DFT results

crystal & symmetry & theory & lowest ω$_{opt}$(Γ) (< 0 if imaginary) [cm-1] \\
\hline
rhombohedral AuCoS$_2$ & R$\bar{3}$m & SevenNet-0 (machine-learned potential) & 63.02 \\
Sr2In3Bi2 & C2/m & PBEsol & 30.99 \\